Calculated properties

Task: estimate the r2SCAN+rVV10//rev-vdW-DF2 result for OH adsorbed on Rh(111) precovered with 1.3 hfac per nm² (1.57 nm² cell, hfac: hexafluoroacetylacetonate) (remark: the same calculation in rev-vdW-DF2 missed its lab check on clean surfaces; the slab's lower magnetic state isn't used; the clean surface's cell may differ in width).
Answer: adsorption energy relative to that on the clean surface (positive = destabilized) -0.13 eV

Q: What does optB88-vdW//rev-vdW-DF2 give for the HCOO adsorbate on ruthenium (10-15) with ethylbenzene preadsorbed at an areal density of 1.8 nm⁻² (1.69 nm² cell, PhEt: ethylbenzene) (remark: the same calculation in rev-vdW-DF2 missed its lab check on clean surfaces; the clean surface's cell may differ in width)?
A: The adsorption energy relative to that on the clean surface (positive = destabilized) is -0.24 eV.